Calculated properties

Crystal, Symmetry, Case, Functional, Remark, Result
ion-pair production in the gas phase (e + PtO(OH)₂ → Pt(OH)₂⁺ + O⁻ + e), -, -, CCSD(T)//ωB97X-D3(BJ), not checked against measurements; some of this molecule's thresholds have a large triples correction; a ground state's spin is unsure, 0 K thermochemical limit for the reaction 11.39 eV
InGaZnO4, P2/m, "vacancy of Ga next to a vacancy of O, with its cations ordered, on the O site with 2 Ga + 2 Zn neighbours at a mean 1.99 Å, net spin 2 μB at charge +1 and 1 μB at charge 0", HISS + one-dimensional multiphonon theory with HSE06 coupling, "one charge is never the lowest (negative U); from an extrapolated curve; other routes probably dominate; depends on where the coupling is taken; such values missed their lab check badly, and real capture can be far faster", electron capture cross section by direct multiphonon emission at 300 K for the defect in charge state +1 4.3e-18 cm²
the Σ3 (111)[1-10] symmetric tilt grain boundary in bcc W, -, "pulled along its normal at 0 K with the lateral lattice held, 30-site bicrystal 4.5 Å across at its narrowest with boundaries 14 Å apart, 450 eV cutoff, strain counted from the clean bicrystal's length", r²SCAN, -, "distance between the W-W neighbours that the load stretches most (at the highest stress) 3.84 Å; radius of the largest void, to the nearest nucleus (at the highest stress) 2.6 Å; largest lateral slip between neighbouring atoms (at the highest stress) 0.0 Å"
low quartz (silica), -, "C_O–C_O pair, charge -1, spin 1/2, about C1 symmetry, nucleus: Si with 3 O at 1.63 to 1.66 Å and 1 C at 1.80 Å, 2.83 Å from the atom with the most spin", r²SCAN on HSE06 geometries, -, site spin magnetisation (Voronoi-cell integration) 0.036 electrons
Cu(dmap)2 adsorbed on Al-terminated θ-CuAl2(001) precovered with 15.9 Al per nm², -, "1.83 nm² cell, dmap: 1-dimethylamino-2-propoxide", RPBE//rev-vdW-DF2, the same calculation in rev-vdW-DF2 missed its lab check on clean surfaces; an adsorbed state may be short-lived, adsorption energy (negative values indicate binding) -2.62 eV; shift in adsorption energy vs. the clean surface (positive if weaker) 0.06 eV
a-In₂O₃, -, "O atom (bonded to 4 In; 3.53 Å from the defect) at interstitial H (charge -1; as H on metal; nearest metals In at 1.9 Å, In at 2.0 Å, In at 2.9 Å, In at 3.0 Å and In at 3.2 Å)", LAK on r²SCAN geometries, "such values missed their lab check; a learned potential made the glass; usually not the lowest form at this charge; the sign means little, as η is near 1", C_Q(¹⁷O) -1.48 MHz
gaseous CrO2I2, -, name: diiododioxochromium, r²SCAN-D4//ωB97X-D3(BJ), "not checked against measurements; the double hybrid and the other functionals disagree; probably a little low, as the bonds to iodine come out too short", E(neutral) − E(anion) with both at the neutral equilibrium geometry 3.08 eV; vertical electron detachment energy of the anion 3.67 eV
"free-standing Hf₀.₅Zr₀.₅O₂ slab (parent phase: antipolar orthorhombic Pbca, orientation: (100), cation layers: 6)", -, "2×1 periodicity, adsorbate-free, plane-by-plane Hf/Zr alternation, hkl relative to a 10.0 × 5.2 × 5.1 Å cell", HSE06 on r²SCAN+rVV10 geometries, not checked against measurements, surface energy (mean of both faces) 1.65 J m-2; energy difference E − Em (m: bulk monoclinic P21/c phase) 510.4 meV per cation; total energy of the corresponding bulk phase relative to the bulk m-phase (P21/c) 55.4 meV per cation; size of the vacuum-level shift from one face to the other 0.00 eV
"Cu native-oxide surrogate, Cu₂O(100) with 5.6 bridging OH per square nanometer", -, "reaction Mo(CO)6 → Mo(CO)5* + CO, 1.43 nm² slab cell, gas phase at 10 Pa", transition-state theory on optB88-vdW//r²SCAN+rVV10, r2SCAN+rVV10 missed its lab check on sticking probabilities, "Arrhenius activation energy referenced to the adsorbed state at 250 °C 1.01 eV; decadic logarithm of the rate coefficient in s⁻¹ for reaction out of the adsorbed state at 250 °C 2.3; log10(k_rev/s⁻¹) at 250 °C 8.7; base-10 logarithm of the reactive sticking coefficient, 250 °C -10.0"
a shorted capacitor of polar (Pca21) Hf0.5Zr0.5O2 (001) between Mo(110) electrodes, -, "8 cation planes thick, ordered alloy, at +1% biaxial strain, bcc Mo strained to fit the film, abrupt single-domain model, polarization counted from cubic fluorite, planes counted from the interface that the polarization points away from", r²SCAN+rVV10, not checked against measurements, out-of-plane polar cation–anion displacement δz in cation plane 2 0.26 Å; out-of-plane polar cation–anion displacement δz in cation plane 3 0.27 Å; out-of-plane polar cation–anion displacement δz in cation plane 4 0.27 Å; out-of-plane polar cation–anion displacement δz in cation plane 5 0.28 Å; out-of-plane polar cation–anion displacement δz in cation plane 6 0.27 Å; out-of-plane polar cation–anion displacement δz in cation plane 7 0.29 Å
the third transition state in the aqueous cleavage of the Ga-P bond of Ga(OH)2(H2O)-PH2 (a cluster model of GaP) by HF, -, "2 further explicit waters, etchant at 1 mol/L, a path on which the metal first binds the new group; at this point: Ga-P breaks", ωB97M-V/SMD//B3LYP-D4, -, WBI of the Ga–P bond to the leaving group 0.23; intrinsic atomic orbital partial charge on the central gallium atom 1.34 e; IAO partial charge of the leaving phosphorus atom 0.13 e
C, Fd-3m, interstitial Pd, r²SCAN, this charge state isn't settled, "shortest Pd–C bond length, q = +2 1.80 Å; shortest Pd–C bond length, q = +1 1.79 Å; shortest Pd–C bond length, q = -2 1.80 Å"
the gas-phase dissociative electron attachment e⁻ + SbCl2Br → SbClBr + Cl⁻, -, -, B2GP-PLYP-D3(BJ)//ωB97X-D3(BJ), not checked against measurements, 0 K thermochemical limit for the reaction -0.23 eV
gallium nitride, -, "V_Ga–V_N pair, charge +3, spin 3/2, about Cs symmetry, nucleus: Ga with 4 N at 1.94 to 1.95 Å, 3.51 Å from the atom with the most spin, mean of 2 alike", HSE06, a state with opposed spins is lower; the ground state is unsure; the isotropic part lacks core polarization, ⁶⁹Ga principal hyperfine coupling constant (smallest in magnitude) -2.65 MHz; intermediate-magnitude principal value of the ⁶⁹Ga hyperfine tensor -3.17 MHz; largest-magnitude principal value of the ⁶⁹Ga hyperfine tensor -3.32 MHz
gaseous OsH2⁻, -, "quartet, anion of: osmium dihydride", PBE0-D3(BJ)//ωB97X-D3(BJ), -, doublet-state electronic energy with respect to the quartet state 0.38 eV
single interstitial Ta atom in a-WSi₂, -, "largest-void insertion with ionic relaxation, mean of the per-site values", r²SCAN, a learned potential made the glass, "Bader charge of Ta at its equilibrium site 0.98 e; volume assigned to tantalum at rest by Bader partitioning of the charge density 14.4 Å3; magnetic moment of Ta at rest (not at a saddle point) 0.0 μB; shortest Ta–X distance (X = any atom), relaxed geometry 2.50 Å"